With r²SCAN, we obtain for Y4MgAuZn2 in R-3m, No. 166 a wavelength of the dip in R(λ) of 670 nm and a dip reflectance of 48 %.
With r2SCAN + spin-orbit coupling, we obtain for K2PtP2 in Cmcm an energy separation of the spin-split valence bands of 0.00 meV, a coefficient α of the SOC-induced valence-band spin splitting of 0.00 eV Å, a spin-splitting energy ΔE (CB) of 0.00 meV and a linear spin-splitting coefficient of the conduction band of 0.00 eV Å.
Calculations on RbCrSnSe4 in Pm with r2SCAN+rVV10 yield a hole effective mass along the b axis of 0.45 m_e and a hole effective mass along the a axis of 1.3 m_e.
With r²SCAN, we obtain for ordered K2Ge0.5Si0.5Se3 in P1, No. 1 an E_g (r2SCAN, no SOC) of 2.16 eV.
Calculations on Sc6CO2N2 in C2/m, No. 12 with r²SCAN yield a color coordinate L* of 60, a CIE a* of 7, a CIE 1976 b* coordinate of 1 and a chroma in the CIE L*a*b* colour space of 7.
With r2SCAN+U, we obtain for Na2FeO3 in P-1 a maximum spin moment within an atomic sphere of 3.28 μB.
With r2SCAN+rVV10, we obtain for C13H14N2 in P-1, No. 2 a ΔH_f of -0.05 eV atom⁻¹.
With r²SCAN, we obtain for Zr2CAs in P63/mmc, No. 194 a ρλ along the worst axis of 37.9 ×10⁻¹⁶ Ω m².